Calculated properties

compound & space group & system & theory & remark & step dipole moment per repeat unit (positive when it reduces the work function) [D] \\
\hline
platinum (Pt) & Fm-3m & step running along the [010] direction on the (100) facet, unreconstructed, one layer high, from the vicinal (701) surface with terraces 13.7 Å wide & GGA-PBEsol & rough, as it depends on the slab's thickness; such dipoles came out smaller than the few measured ones & 0.142 \\